When HfRh₆Y₅ in Immm is calculated with r²SCAN, the abs. cross section per particle volume (small sphere in water, 400–700 nm) is 22 μm²/μm³ and the abs. cross section per particle volume (small sphere in water, 700–1350 nm) is 6.5 μm²/μm³. We ran r²SCAN on RhPdCu6 in P4/mmm and found that its abs. cross section per particle volume (small sphere in water, 400–700 nm) is 18 μm²/μm³ and its abs. cross section per particle volume (small sphere in water, 700–1350 nm) is 4.9 μm²/μm³. We ran r²SCAN on AuCa₂Ge in P4/mmm and found that its abs. cross section per particle volume (small sphere in water, 400–700 nm) is 33 μm²/μm³ and its abs. cross section per particle volume (small sphere in water, 700–1350 nm) is 3.4 μm²/μm³. We ran r²SCAN on Sr3Ir4Si4 in Immm and found that its abs. cross section per particle volume (small sphere in water, 400–700 nm) is 20 μm²/μm³ and its abs. cross section per particle volume (small sphere in water, 700–1350 nm) is 4.8 μm²/μm³. When PtRhRu₂ in Pmma is calculated with r²SCAN, the abs. cross section per particle volume (small sphere in water, 400–700 nm) is 6.5 μm²/μm³ and the abs. cross section per particle volume (small sphere in water, 700–1350 nm) is 1.4 μm²/μm³. When Au₅Ir₂La₄ in P2/m is calculated with r²SCAN, the abs. cross section per particle volume (small sphere in water, 400–700 nm) is 16 μm²/μm³ and the abs. cross section per particle volume (small sphere in water, 700–1350 nm) is 6.2 μm²/μm³. When Ag₄Mg₃ in I4/mmm is calculated with r²SCAN, the abs. cross section per particle volume (small sphere in water, 400–700 nm) is 19 μm²/μm³ and the abs. cross section per particle volume (small sphere in water, 700–1350 nm) is 1.5 μm²/μm³. When CMnPdSc₂ in P4/mmm is calculated with r²SCAN, the abs. cross section per particle volume (small sphere in water, 400–700 nm) is 19 μm²/μm³ and the abs. cross section per particle volume (small sphere in water, 700–1350 nm) is 8.6 μm²/μm³. When S₆SrY₄ in Cmcm is calculated with r²SCAN, the abs. cross section per particle volume (small sphere in water, 400–700 nm) is 7.7 μm²/μm³ and the abs. cross section per particle volume (small sphere in water, 700–1350 nm) is 23 μm²/μm³. When C₄Ta₄Y in I4/m is calculated with r²SCAN, the abs. cross section per particle volume (small sphere in water, 400–700 nm) is 17 μm²/μm³ and the abs. cross section per particle volume (small sphere in water, 700–1350 nm) is 5.1 μm²/μm³. We ran r²SCAN on NiSnSr in C2/m and found that its abs. cross section per particle volume (small sphere in water, 400–700 nm) is 24 μm²/μm³ and its abs. cross section per particle volume (small sphere in water, 700–1350 nm) is 8.0 μm²/μm³. We ran r²SCAN on L21 Co₂GeZn and found that its abs. cross section per particle volume (small sphere in water, 400–700 nm) is 19 μm²/μm³ and its abs. cross section per particle volume (small sphere in water, 700–1350 nm) is 6.5 μm²/μm³. When Ga₃NiTa₂ in P6₃/mmc is calculated with r²SCAN, the abs. cross section per particle volume (small sphere in water, 400–700 nm) is 12 μm²/μm³ and the abs. cross section per particle volume (small sphere in water, 700–1350 nm) is 5.1 μm²/μm³. We ran r²SCAN on La₃Pd₂Si₄Zn₂ in Immm and found that its abs. cross section per particle volume (small sphere in water, 400–700 nm) is 19 μm²/μm³ and its abs. cross section per particle volume (small sphere in water, 700–1350 nm) is 8.1 μm²/μm³. We ran r²SCAN on BiS₄Sc₆ in Cmcm and found that its abs. cross section per particle volume (small sphere in water, 400–700 nm) is 32 μm²/μm³ and its abs. cross section per particle volume (small sphere in water, 700–1350 nm) is 6.6 μm²/μm³. We ran r²SCAN on Al₂CuRu in P4/mmm and found that its abs. cross section per particle volume (small sphere in water, 400–700 nm) is 19 μm²/μm³ and its abs. cross section per particle volume (small sphere in water, 700–1350 nm) is 7.7 μm²/μm³. We ran r²SCAN on Mg₃Sn₈Sr₃ in Immm and found that its abs. cross section per particle volume (small sphere in water, 400–700 nm) is 15 μm²/μm³ and its abs. cross section per particle volume (small sphere in water, 700–1350 nm) is 5.2 μm²/μm³. We ran r²SCAN on Ir₂PdRh in R-3m and found that its abs. cross section per particle volume (small sphere in water, 400–700 nm) is 7.9 μm²/μm³ and its abs. cross section per particle volume (small sphere in water, 700–1350 nm) is 1.5 μm²/μm³. We ran r²SCAN on Cu₅Se₂Te₂ in C2/m and found that its abs. cross section per particle volume (small sphere in water, 400–700 nm) is 23 μm²/μm³ and its abs. cross section per particle volume (small sphere in water, 700–1350 nm) is 14 μm²/μm³. When SbTiZn in P4/nmm is calculated with r²SCAN, the abs. cross section per particle volume (small sphere in water, 400–700 nm) is 9.2 μm²/μm³ and the abs. cross section per particle volume (small sphere in water, 700–1350 nm) is 3.2 μm²/μm³. When Au5GeSb4 in I4/mmm is calculated with r²SCAN, the abs. cross section per particle volume (small sphere in water, 400–700 nm) is 7.6 μm²/μm³ and the abs. cross section per particle volume (small sphere in water, 700–1350 nm) is 1.7 μm²/μm³. When La₃Ru₂Si₄ in C2/m is calculated with r²SCAN, the abs. cross section per particle volume (small sphere in water, 400–700 nm) is 15 μm²/μm³ and the abs. cross section per particle volume (small sphere in water, 700–1350 nm) is 6.2 μm²/μm³. We ran r²SCAN on Cr₄MoTi in F-43m and found that its abs. cross section per particle volume (small sphere in water, 400–700 nm) is 7.7 μm²/μm³ and its abs. cross section per particle volume (small sphere in water, 700–1350 nm) is 2.4 μm²/μm³. We ran r²SCAN on Sc2Pd2Bi in P4/mbm and found that its abs. cross section per particle volume (small sphere in water, 400–700 nm) is 15 μm²/μm³ and its abs. cross section per particle volume (small sphere in water, 700–1350 nm) is 4.1 μm²/μm³.